Cd2Si2As3P (C2), mobile holes (h⁺)
functional: r2SCAN + spin-orbit coupling
peak relaxation-time-normalized power factor at 300 K with S at least 100 μV K⁻¹ in absolute value: 8.1 ×10¹⁰ W/(m K² s)

Hg2ZnO3 (Cmc21), electrons as charge carriers
functional: r2SCAN + spin-orbit coupling
remark: The undoped crystal's own electrons and holes change the coefficient by 10 μV/K or more up to 10¹⁹ per cm³ at 300 K, up to 10²⁰ at 600 K and up to 10²⁰ at 900 K, and the second set's often at heavier doping and lower temperature too. Those values hang on the gap, and on giving electrons and holes the same relaxation time. r2SCAN usually makes a gap too narrow. HSE06 gives these bands a gap of 0.08 eV
S (300 K, doping 1e+18 cm⁻³): -60 μV/K
S (300 K, doping 1e+19 cm⁻³): -114 μV/K
S (300 K, doping 1e+20 cm⁻³): -83 μV/K

CuPt2S4 (P2/m)
functional: DFT (r2SCAN)
implicit (volume expansion) part of the temperature derivative of the energy gap at 300 K: -0.07 meV/K
zero-point lattice expansion (ZPLE) contribution to the band gap ZPR: -14 meV
thermal expansion (TE) correction to the static-lattice bandgap at 300 K: -27 meV

InSe3 (P1), mobile holes (h⁺)
functional: HSE06 + spin-orbit coupling
S (300 K, doping 1e+18 cm⁻³): 602 μV/K
S (300 K, doping 1e+19 cm⁻³): 405 μV/K
S (300 K, doping 1e+20 cm⁻³): 220 μV/K
S (300 K, doping 1e+21 cm⁻³): 59 μV/K